DFT results

crystal  space group  system  method  remark  result
rhombohedral CuLaO3  -  +0.5% isotropic strain within the (0001) plane  v2-sregTM  -  N(E) within ~0.2 eV of EF 0.266 states/eV per atom
Re2S7Ta2Te  P3m1  -  vdW-DF3-opt1  -  computed energy band gap 0.00 eV
Sc4ZrN5  I4/m  -  PET-OMAD-S (machine-learned potential)  without LO-TO splitting  maximum zone-center phonon frequency (no LO-TO splitting) 584 1/cm
Ge4Sn4S2Te5Se  P2/m  -  DFT-PBEsol  -  computed energy band gap 0.00 eV
LaPtAl2  P21/m  on the lattice of LaPtSn2  DFT-PBEsol  -  N(E) within ~0.2 eV of EF 0.852 states/eV per atom
FeHf3  P4/mmm  -  MS0  -  ΔHf -0.15 eV per atom
AgAu3Cr2Ni2  Fmmm  -  DFT-r2SCAN  -  ΔHf 0.08 eV per atom
Se4Te2VW2  P3m1  -  DFT-r2SCAN  -  N(E) within ~0.2 eV of EF 0.073 states/eV per atom; DOS spin polarization near EF -85.71 %; maximum site-projected spin moment 1.104 μB